compound  case  method  remark  result
Ru(0001), with a quarter layer of O in hcp hollows (2×2)  surface Ru atom (bonded to 9 Ru, and to N of the adsorbate; 1.1 Å below the adsorbate-free surface's top heavy atom) beside intact adsorbed pyridine, coverage 0.99 per nm²  r²SCAN ΔSCF on r²SCAN+rVV10 geometries  its lab check passed, but had no case like this  core-level Ru 3d5/2 binding energy (from the Fermi level, calibrated to one measured line) 279.68 eV; core-level Ru 3d5/2 binding-energy shift (relative to the substrate's own line) -0.31 eV; initial-state part of the Ru 3d5/2 shift (relative to the substrate's own line) -0.29 eV; final-state (screening) part of the Ru 3d5/2 shift (relative to the substrate's own line) -0.02 eV
clean RuAl(110)  surface Ru atom (bonded to 6 Al and 4 Ru, and to 2 C and Ru of the adsorbate; 0.3 Å above the adsorbate-free surface's top heavy atom; one of 2 alike) beside intact adsorbed (2,4-dimethylpentadienyl)(ethylcyclopentadienyl)ruthenium, adsorbed at an areal density of 1.00/nm²  RPBE ΔSCF on r²SCAN+rVV10 geometries  its lab check passed, but had no case like this; partly dissociated, with a bond stretched by over 18%; its calibration, in a metal, may not carry over  core-level Ru 3d5/2 binding energy (from the Fermi level, calibrated to one measured line) 279.23 eV